Task: estimate the DFT (r2SCAN) result for substitutional Mo_Al at the coincidence boundary between NiAl (110) and bcc Ta (110) (substitutional solute on the most compressed Al site, one solute atom per 0.70 nm² of interface, 2:3 surface-cell coincidence, in-plane rotation of 0°, in-plane strains of 0.1% and 0.1% in Ta) (remark: not checked against measurements; an idealized interface, with no sites tried inside the Ta).
Answer: E$_{seg}$ relative to a substitutional site in bulk NiAl (negative if bound) -0.09 eV

Q: What does r2SCAN+rVV10 give for Ti substituted at Al sites of the NiAl(110)/graphene bilayer coincidence interface (substitution at the most open Al site, coverage one solute per 1.04 nm², 9:20 surface-cell coincidence, twist 30°, graphene strained 0.8%/-1.2%) (remark: not checked against measurements; an idealized interface, with no sites tried inside the graphene)?
A: The E$_{seg}$ relative to a substitutional site in bulk NiAl (negative if bound) is 0.04 eV.

Q: What does DFT (r2SCAN) give for Ag substituting for Ni at the Σ3 (111)[1-10] symmetric tilt grain boundary in CsCl-type NiAl (one solute atom per 0.57 nm²) (remark: not checked against measurements)?
A: The E$_{seg}$ at the most stable segregation site, relative to a substitutional site in bulk NiAl (negative if bound) is -0.32 eV.

Task: estimate the DFT (r2SCAN) result for Cu substituting for Al at the NiAl(110)/Si-terminated 3C-SiC(111) coincidence interface (solute coverage 1 atom per 1.16 nm², 10:14 coincidence cell, 10.9° rotation, SiC strained 1.4% and -0.6%) (remark: not checked against measurements; an idealized interface, with no sites tried inside the SiC).
Answer: E$_{seg}$ at the most stable segregation site, relative to a substitutional site in bulk NiAl (negative if bound) -0.29 eV